DFT results

formula, space group, functional, V/N [A^3/atom]
monoclinic Zr2HfB2, "C2/m, No. 12", r²SCAN, 16.9
trigonal Mo3TiC2Sn2, "P3m1, No. 156", GGA-PBEsol, 14.5